v2-sregTM gives InGa2BAs4 (R3m) a theoretical bandgap energy of 0.0 eV.

HISS+SOC predicts that Ga2ZnGeO6 (R3) has a theoretical bandgap energy of 5.8 eV.

HSE06 gives ordered Cs0.25Rb0.75Te (Pm) a theoretical bandgap energy of 1.7 eV.

r2SCAN gives H4FeO2Br2 (C2/m) (remark: doubtful: the run may have ended in a false, metastable or unconverged electronic or spin state) a theoretical bandgap energy of 0.7 eV.

PBEsol gives GaSb2BAs4 (P3m1) a theoretical bandgap energy of 0.0 eV.

PBE0 gives MgCdGe2As4 (I-4) (under uniaxial strain of -1% in the [100] direction) a theoretical bandgap energy of 1.7 eV.

optB88-vdW predicts that FeCo5 intermetallic (P-62m) has a theoretical bandgap energy of 0.0 eV.

TASK predicts that BeZnS2 (beryllium zinc sulfide) (P-4m2) (ε_biax = -3% in the (001) plane) has a theoretical bandgap energy of 4.0 eV.

HSE06 predicts that SrHfCoAs2 (strontium hafnium cobalt arsenide) (I-4m2) has a theoretical bandgap energy of 0.0 eV.

OFR2 predicts that Pd2In intermetallic (Fd-3m) has a theoretical bandgap energy of 0.0 eV.

HSE06 gives BaSrHgP2 (barium strontium mercury phosphide) (Cmc21) a theoretical bandgap energy of 1.0 eV.

PBEsol+DMFT predicts that Mn3PdC (manganese palladium carbide) (Pm-3m) (remark: not the ground state) has a theoretical bandgap energy of 0.0 eV.

r2SCAN predicts that Rh4Fe (I4/m) (remark: not the ground state) has a theoretical bandgap energy of 0.0 eV.

HSE06 gives ZrCo3B (zirconium cobalt boride) (Pm-3m) a theoretical bandgap energy of 0.0 eV.

r2SCAN-L predicts that Zr6N (P-31m) has a theoretical bandgap energy of 0.0 eV.

r2SCAN predicts that AlBP2 (P-4m2) (under uniaxial strain of -0.5% in the [110] direction) has a theoretical bandgap energy of 0.9 eV.